Al3BP3Sb (Amm2, #38) / MACE-MPA-0 (machine-learned potential) / volume 20.3 Å³ per atom
InRuNbSc (P4mm, #99), uniaxially strained by +1.6% along [100] / DFT (PBEsol) / volume 18.3 Å³ per atom